Simulation summary

r²SCAN+rVV10 gives Ca$_2$In$_2$AlAs$_3$Te [No. 186] a formation energy of -0.94 eV/atom.